formula, space group, system, theory, remark, a_iso(⁹¹Zr) [MHz]
monoclinic hafnia, P21/c, "complex of a Nb atom occupying a Hf lattice site and a Zr atom occupying a Hf lattice site (NbHf–ZrHf), charge -1, spin 1, about C1 symmetry, nucleus: Zr with 7 O at 1.99 to 2.28 Å, part of the defect, 3.92 Å from the atom with the most spin", DD-PBE0 on HSE06 geometries, hardly checked against measurements for such a metal; the isotropic part is numerically unsure by about 3 MHz; the isotropic part lacks core polarization, 1.38